First-principles data

According to rev-vdW-DF2, subsurface N_i beneath Al/Sc-terminated Al3Sc(111) (most stable subsurface site within 2.15 Å of the surface, 1.1 N per nm²) has a greatest distance moved by a host atom of 0.12 Å and a host deformation energy of 0.11 eV.
At the RPBE//rev-vdW-DF2 level, NH3 on Si-terminated t-MoSi2(112) (simulation cell of 1.24 nm² in the surface plane) (remark: not checked against measurements) shows a coverage-averaged adsorption energy at 0.8/nm², per adsorbate, negative when stable of -0.59 eV, a coverage-averaged adsorption energy at 3.2/nm², per adsorbate, negative when stable of -0.26 eV and a coverage-averaged adsorption energy at 4.8/nm², per adsorbate, negative when stable of -0.11 eV.
According to HSE06 on r2SCAN geometries, an O atom (bonded to 3 Zn; to 4 Zn without the defect; 3.41 Å from the defect) at an O vacancy (charge +2; the missing O was bonded to 1 Ga and 3 Zn; nearest metals Ga at 2.1 Å, Zn at 2.2 Å, Zn at 2.4 Å, Zn at 3.1 Å and Zn at 3.1 Å) in amorphous gallium zinc oxide with an atomic Ga:Zn ratio of 1:2 (remark: such values missed their lab check; a learned potential made the glass; the sign means little, as η is near 1) has a ¹⁷O quadrupolar coupling constant C_Q of -3.81 MHz.
According to CCSD(T)//ωB97X-D3(BJ), the gas-phase ion-pair formation e⁻ + GeBr3 → GeBr2⁺ + Br⁻ + e⁻ (remark: not checked against measurements) has a 0 K thermochemical limit for the reaction of 7.82 eV.
According to PBE0-D3(BJ)//ωB97X-D3(BJ), the gas-phase dissociative electron attachment e⁻ + Si(nPr)(OMe)2 → Si(nPr)(OMe) + OCH3⁻ (remark: not checked against measurements) has a 0 K thermochemical limit for the reaction of 1.95 eV.
According to PBEsol (partly with r2SCAN force constants) + T-matrix and Boltzmann transport, In incorporated on the C sublattice (In_C) in 4H-carborundum (space group P6_3mc) (4H structure, defect on C_h with net charge +1 and 2 unpaired electrons, carrier scattering not included, mean over crystal directions) (remark: the same calculation in r2SCAN missed its lab check on dopants that give free carriers; the defect's scattering is probably a little low; leaves out scattering by the defect's spin or reorientation; from a small supercell, whose images affect the defect strongly; sensitive to a small gap between the defect's levels) has a kL (300 K, defect conc. 1e17 cm⁻³) of 422 W/m-K, a lattice thermal conductivity at room temperature for a defect concentration of 1 × 10¹⁸ cm⁻³ of 397 W/m-K, a phononic thermal conductivity at room temperature with 1 × 10¹⁹ defects per cubic centimetre of 283 W/m-K and a κL at room temperature with 1 × 10²⁰ defects/cm³ of 114 W/m-K.
At the transition-state theory on CCSD(T)//PBE0-D3(BJ) with Lindemann falloff level, the gas-phase reaction SiI3OCH(CH2N(CH3)2)(CH3) → CH3N(CH3)CH2CHCH2 + SiI3OH (remark: the same calculation in ωB97M-V missed its lab check on main-group rates) shows a log10 of the pressure-dependent rate constant in s⁻¹ at 300 °C and 100 Pa of N2 of -7.0.
According to scalar-relativistic Hartree-Fock, the sulfur–palladium neutral-atom pair in isolation (b = 0 trajectory on the lowest electronic state found, as a function of relative translational energy) (remark: not checked against measurements) has a closest-approach distance at 1000 eV of 0.552 Å and a closest-approach distance at 3000 eV of 0.3773 Å.
At the rev-vdW-DF2 level, CH2CCCCH* + O* → CHCCCCH* + OH* on Mo(110) shows a C–H distance in the transition state, breaking bond of 1.51 Å, a r(H···O) of the newly forming bond in the transition structure of 1.25 Å, a ν_imag of the transition state (magnitude, slab frozen) of 1515 cm⁻¹, a net atomic Bader charges summed over the adsorbate in the transition state of -3.28 e and a ZPE(TS) − ZPE(reactant state) of -0.17 eV.
At the RPBE + harmonic transition-state theory on rescaled r2SCAN geometries and vibrations level, a single H atom inserted into amorphous Ti37Al27C36 (over-barrier hopping only, averaged over simulation cells) (remark: not checked against measurements; for H in metallic glasses such barriers are mostly above the measured ones; a learned potential made the glass; may be off by several orders of magnitude) shows a common logarithm of the diffusion coefficient D (m² s⁻¹) at 25 °C of -21.7, a common logarithm of the diffusion coefficient D (m² s⁻¹) at 100 °C of -18.7 and a common logarithm of the diffusion coefficient D (m² s⁻¹) at 400 °C of -13.1.
According to RPBE ΔSCF on r2SCAN+rVV10 geometries, an O atom (bonded to C, and to Cu of the surface) of intact adsorbed MeCHO on clean (111) surface of copper (coverage = 1.14/nm2) has an O 1s binding energy (referenced to the Fermi level, calibrated to one measured line) of 531.67 eV.
At the rev-vdW-DF2 level, bilayer PtSe2 stacked AbC AcB with one layer rotated in plane by 180° (under +4% biaxial strain, stacking listed bottom to top, anions in uppercase) (remark: not checked against measurements) shows an electrostatic potential of the top vacuum region relative to the bottom one of 79.0 mV, a rigid-layer shear (C) mode frequency of 18.5 cm⁻¹, an interlayer breathing mode frequency in the rigid-layer approximation of 30.9 cm⁻¹ and an average electrostatic potential at the top-layer atoms relative to the bottom-layer atoms of 64.1 mV.
According to HSE06 ΔSCF on r2SCAN+rVV10 geometries, an O atom (bonded to H and C; donating an H bond to O) of intact adsorbed CF3COOH on pristine α-Al2O3(0001) (coverage = 0.73/nm2) (remark: its lab check passed, but had no case like this; at best metastable, as a reacted form is lower; a bond of the surface opens) has an EB(O 1s) (adsorbate-free surface E_vac = 0, calibrated to one experimental line) of 537.30 eV and a ΔBE(O 1s) vs. the substrate peak of 2.07 eV.
At the vdW-DF2 level, HfCl4 on the bare Ta-terminated θ-TaN(0001) surface (coverage 1.12 per nm², reacted: split into HfCl2 (on Ta) and 2 × Cl (on Ta), 2 Hf-Cl bonds opened) (remark: the same calculation in r2SCAN+rVV10 missed its lab check; the surface is metastable, as it has a lower form; other products may be lower) shows an energy of reactive adsorption from the gas phase, negative for exothermic adsorption of -2.41 eV.
At the rev-vdW-DF2//r2SCAN+rVV10 level, AlMe2Cl adsorbed on hydroxylated wurtzite ZnO(10-10), with 3.0 terminal OH, 3.0 bridging OH and 3.0 H2O per nm² (non-dissociative adsorption, θ = 0.75 nm⁻²) (remark: not checked against measurements; a bond of the surface opens) shows a ΔE_ads relative to ½ [Al(CH3)2Cl]2(g) of -1.12 eV.
According to r²SCAN, the midpoint of the γ-line for 1/6[11-2] slip on (111) in a disordered fcc Au0.75Pt0.25 solid solution (segregation-free) (remark: not checked against measurements) has a generalized stacking fault energy (GSFE) of 121 mJ/m².
According to rev-vdW-DF2, the reaction Al(CH3CH(CH2)CH3)I2* → Al(CH3CH(CH2)CH3)I* + I* on Al-terminated θ-CuAl2(001) has an Al–I distance in the transition state, breaking bond of 3.52 Å, a ν_imag of the transition state (magnitude, slab frozen) of 47 cm⁻¹, a net atomic Bader charges summed over the adsorbate in the transition state of -1.18 e and a ZPE(TS) − ZPE(reactant state) of -0.02 eV.
At the r2SCAN+rVV10+SOC level, Re on Mo's site in free-standing monolayer MoSSe (Janus 2H) (remark: such values missed their lab check) shows a trap level Et − Ev (0/1+) of 1.09 eV, a trap depth Ec − Et (0/1+) of 0.50 eV, a position of the +1/0 defect transition level relative to E_vac of -4.72 eV, a trap level Et − Ev (1-/0) of 1.87 eV, a trap depth Ec − Et (1-/0) of -0.27 eV and a position of the 0/-1 defect transition level relative to E_vac of -3.95 eV.
According to scalar-relativistic Hartree-Fock, the cobalt–selenium neutral-atom pair in isolation (zero of energy at infinitely separated atoms, lowest electronic state obtained) (remark: not checked against measurements) has an E_int at R = 0.25 Å of 9486.4 eV, an E_int at R = 0.3 Å of 6229.9 eV, an E_int at R = 0.35 Å of 4193.9 eV, an E_int at R = 0.4 Å of 2839.7 eV, an E_int at R = 0.45 Å of 1994.3 eV and an E_int at R = 0.5 Å of 1451.5 eV.
At the HSE06-D3(BJ)//r2SCAN+rVV10 level, the reaction N-H* + ZrCp(NMe2)3 → N-Zr(C5H5)(NMe2)2* + HNMe2 (ZrCp(NMe2)3 = (cyclopentadienyl)tris(dimethylamido)zirconium) on non-crystalline Si3N4 with 4.3 surface NH2 and 4.3 surface NH per square nanometer (lateral cell area: 1.16 nm²) (remark: not checked against measurements; its edge-sharing tetrahedra may be unusually reactive; one patch of a glass that a learned potential made; the slab has a lower form) shows an adsorbed-product state energy with respect to the isolated reactants of -1.22 eV, a net reaction energy with reactants and products at infinite separation of -1.05 eV and a product desorption energy of 0.17 eV.
At the DD-PBE0 level, the O-site N dopant in low-density a-InGaZnO4 (5.53 g/cc) (threefold O site in the pristine host, with Zn at 1.96 Å and In at 2.05 and 2.07 Å) (remark: a learned potential made the glass; not checked against measurements, and a related check on crystals missed; a single hole may be bound too weakly; one site in one model; includes a lasting rearrangement of the glass) shows a trap depth Ec − Et (0/1+) of 2.04 eV and a trap level Et − Ev (0/1+) of 1.44 eV.
At the r2SCAN+rVV10 level, HCl adsorbed on bare CoSi2(111), ending in a Si-Co-Si trilayer (coverage 0.91 per nm², intact) shows a shortest non-bonded adsorbate H to surface Co distance of 2.71 Å and a largest Δr(Cl–H) upon adsorption of 0.019 Å.
At the transition-state theory on r2SCAN+rVV10 level, a single Ru adatom on monolayer h-BN (remark: this method missed its lab check on barriers) shows a single-path hopping rate in the most favorable direction at 25 °C of 5.2e+06 s⁻¹, a single-path hopping rate in the most favorable direction at 100 °C of 7.6e+07 s⁻¹, a single-path hopping rate in the most favorable direction at 250 °C of 1.6e+09 s⁻¹ and a single-path hopping rate in the most favorable direction at 400 °C of 8.7e+09 s⁻¹.
At the r²SCAN level, the Ia-3 phase of In2O3 in which molybdenum substitutes for 6.25% of the indium atoms (1.9×10²¹ dopants per cm³) (ordered array of neutral impurities, 6 nearest-neighbor O, pure host's r2SCAN lattice, local symmetry -3, spin-orbit coupling neglected) (remark: not checked against measurements; another form is close in energy, and other methods may prefer it; dopant states pin the Fermi level, so the carrier count is an estimate) shows a mean energy of the minority-spin Mo d level in the conduction band (above the valence band edge) of 5.02 eV, a bottom of the minority-spin Mo d level in the conduction band (above the valence band edge) of 4.47 eV, a top of the minority-spin Mo d level in the conduction band (above the valence band edge) of 5.64 eV, an electron filling of the minority-spin molybdenum d level within the conduction band of 0.0 % and a share on Mo of the minority-spin Mo d level in the conduction band of 60 %.
At the transition-state theory on r2SCAN+rVV10 (no better than guessing on published processes) level, the initial uptake of (2,4-dimethylpentadienyl)(ethylcyclopentadienyl)ruthenium after the inhibitor acetylacetone (enol) (100 Pa; a full layer wherever it stays) on bare Ru(0001) vs. a-SiO2 (4.1 OH/nm²) (gas-phase precursor at a pressure of 10 Pa) (remark: this method missed its lab check on sticking probabilities; first steps on ideal surfaces, not a film's selectivity; one patch of a glass that a learned potential made; the slab has a lower form; this approach missed its lab check on selectivity; uptake on Ru(0001) may be too high; uptake on SiO2 is rough) shows a log10 of the uptake rate ratio of Ru(0001) to SiO2 at 250 °C of -3.7 and a log10 of the uptake rate ratio of Ru(0001) to SiO2 at 350 °C of -4.0.
At the HSE06 on r2SCAN+rVV10 geometries level, polar orthorhombic (Pca21) ZrO2 with Sr on 3.12% of the cation sites and compensating vacancies on 1.56% of the O sites ((111)-oriented film at +1% epitaxial strain, biaxial, one Zr31SrO63 special quasirandom structure, uniform switching in which polar layers become spacers and vice versa) (remark: not checked against measurements) shows a transition-state energy for polarization switching, relative to the initial polar state of 38.2 meV per formula unit.
At the ωB97X-D3(BJ) level, the gas-phase reaction Si(CH3)2(N(CH3)2)2 + Si(O)(OSiH3)3 → Si(CH3)2(N(CH3)2)(N(CH2)(CH3)) + Si(OH)(OSiH3)3 (second reactant: a molecular model of a non-bridging oxygen, which is an Si-O radical; surface modeled: silica) shows a length of the reacting C–H bond in the first reactant of 1.11 Å, a C–H Mayer bond order in the first reactant (reacting bond) of 0.95 and a reaction-centre C charge in the first reactant by Hirshfeld partitioning of -0.07 e.
At the r2SCAN+rVV10 level, a C atom (bonded to H, 2 C and Ru, and to Ti of the surface; C-C 1.44 Å, C-Ru 2.22 Å, C-surface Ti 2.52 Å) of intact adsorbed RuCp2 on bare C54-phase TiSi2(001) (coverage = 0.64/nm2) (remark: the thin slab distorts; the surface is metastable, as it has a lower form; partly dissociated, with a bond stretched by over 18%) shows a bond distance R(C–H) of 1.10 Å and a height above the topmost non-hydrogen atom of the adsorbate-free surface of 2.5 Å.
According to optB88-vdW//rev-vdW-DF2, dissociation of adsorbed CHOH into COH* and H* on Al-terminated Al3Ta(110) (remark: the same calculation in rev-vdW-DF2 missed its lab check) has a reaction barrier measured from the adsorbed reactant of 1.08 eV.
According to r2SCAN-D4//ωB97X-D3(BJ), the gas-phase reaction MoOF4 + Si(NH2)4 → MoO(NHSi(NH2)3)F3 + HF (second reactant: a molecular model of an amino group; surface modeled: silicon nitride) (remark: not checked against measurements; part of the path wasn't followed, so the barrier may be higher) has a Δ‡H at 298 K (singlet PES, referenced to separated reactants) of 15.1 kJ/mol.
According to scalar-relativistic PBE0, the strontium–gold neutral-atom pair in isolation (lowest electronic state found, classical scattering, repulsive part of the potential, vs. center-of-mass energy) (remark: not checked against measurements) has a momentum-transport cross section for collisions at 100 eV of 5.18 Å², a momentum-transport cross section for collisions at 300 eV of 3.38 Å², a momentum-transport cross section for collisions at 1000 eV of 1.96 Å² and a momentum-transport cross section for collisions at 3000 eV of 1.08 Å².
At the r2SCAN+rVV10 level, polar Pca2₁ orthorhombic ZrO2 ((001) film, biaxial in-plane strain of 0%) shows a unit-cell volume per cation site of 33.90 Å3, a mean polar shift of the anions from ideal fluorite positions of 0.288 Å and an average biaxial film stress σf (compressive negative) of 0.0 GPa.